At the DFT-PBE level, BaTaInSi2 (Cmmm) shows a volume of 23.5 Å³/atom. At the DFT-PBEsol level, ordered Zr0.5Ti0.5O2 (Cmmm) ((100)-plane biaxial strain: +0.8%) shows a lowest optical phonon at the zone centre (negative if imaginary) of -216.6 cm⁻¹.